Computed values

H-terminated Si(110) (apart from the reaction site), band of the antisymmetric Si-H stretch of SiH3 bonded to Ge (one mode per cell) at the reacting site after the step Si2H6(g) → SiH3* + SiH3* (at two bonded surface atoms (bare Si and bare Ge)), in-plane cell area of 1.3 nm²
functional: PBEsol
remark: not checked against measurements; the product may have lower forms; rough, from few k-points
total in-plane IR intensity per cell (both components added): 120 km/mol

α-cristobalite SiO2(101) with 4.9 single silanols per nm², band of the O-H stretch of weakly hydrogen-bonded OH bonded to Si (the lower in wavenumber of 2 such; one mode per cell) at the reacting site before the step O-HfI3* + H → O-HfI2* + HI (earlier: HfI4 binds at O-H and loses I as HI), 1.6 nm² cell
functional: r2SCAN+rVV10
remark: not checked against measurements
IIR per cell (E ⊥ surface): 120 km/mol

GaAs(110) (bare), band of the Mo-Cl stretch of Cl bonded to Mo (one mode per cell) at the reacting site after the step MoO2Cl2 → MoO2Cl* + Cl*, in-plane cell area of 1.4 nm²
functional: PBEsol
remark: not checked against measurements; the product may have lower forms; rough, from few k-points
total in-plane IR intensity per cell (both components added): 1.2 km/mol

hydroxylated monoclinic HfO2(-111) slab carrying 2.3 bridging and 2.3 terminal OH groups per square nanometer, band of the rock of CH3 bonded to C (mixed with the twist of CH2 bonded to C and S; rock of CH2 bonded to C and S; one mode per cell) at the reacting site after the step OH* + EtSH → SEt* + H2O, in-plane cell area of 1.3 nm²
functional: r2SCAN+rVV10
remark: not checked against measurements; the product may have lower forms
IIR per cell (E ⊥ surface): 0.4 km/mol